DFT results

[optB88-vdW//rev-vdW-DF2] reaction Ta((CH3)3CN)(N(CH3)2)3(NH)* → Ta((CH3)3CN)(HN(CH3)2)(N(CH3)2)2N* on N-terminated ε-TaN(10-11) (remark: the same calculation in rev-vdW-DF2 missed its lab check): forward barrier Ea,fwd, referenced to the adsorbed reactant = 1.22 eV
[RPBE//rev-vdW-DF2] CH3C(C)CH(a) → CH3CC(a) + CH(a) on the tungsten (110) surface: forward barrier Ea,fwd, referenced to the adsorbed reactant = 0.49 eV
[PBEsol+SOC + Landauer transport] the Σ33 (714)[11-2] symmetric tilt grain boundary in bcc Ta (remark: the same calculation in r2SCAN missed its lab check): AR = 1.01 fΩ m², mean electron reflectance = 64.1 %, G/A (Landauer) = 0.6353 ×10¹⁵ S/m²
[binary-encounter-Bethe (BEB) theory on Hartree-Fock orbitals with an ωB97M-V threshold] gaseous Ru(NH2)2, name: diamidoruthenium (remark: not checked against measurements; Hartree-Fock's electronic state may differ from DFT's; a ground state's spin is unsure): maximum total electron-impact ionization cross section = 11.1 Å², incident electron energy at maximum ionization cross section = 76 eV